{"formula": "SiGe", "sg": "No. 8", "case": "(010) slab, 3.9 Å film, hydrogen-capped", "xc": "DFT (PBE)", "remark": "doubtful: it includes the strain energy of another functional's geometry", "surface formation energy with respect to the bulk and H2 molecules [J/m^2]": 0.227}
{"formula": "hexagonal-diamond Ge", "case": "(11-20) slab, 6.1 Å film, hydrogen-capped", "xc": "DFT (PBEsol)", "remark": "doubtful: it includes the strain energy of another functional's geometry", "surface formation energy with respect to the bulk and H2 molecules [J/m^2]": 0.313}